According to r2SCAN meta-GGA, the recoil ejection of O from the surface of hydroxylated m-HfO2(-111) (2.3 terminal + 2.3 bridging OH nm⁻²) (1.31 nm² slab at 0 K, O launched along the outward normal from 1.75 Å below the top atom, 3 bonds to substrate Hf) (remark: not checked against measurements) has an unrelaxed removal energy of neutral O (all atoms fixed) of 9.67 eV.
According to r2SCAN meta-GGA, the recoil ejection of SiF3 from the surface of Si0.5Ge0.5(100)-(2×1), with one H on each dimer atom, then modified (added HF: 4.9 per nm²) (kick along the outward normal to the group SiF3 as a whole, which has 1 Si-Ge bond to the surface and whose Si lies 1.44 Å below the highest atom, 1.22 nm² cell at 0 K) (remark: not checked against measurements) has an unrelaxed removal energy of neutral SiF3 (all atoms fixed) of 3.21 eV.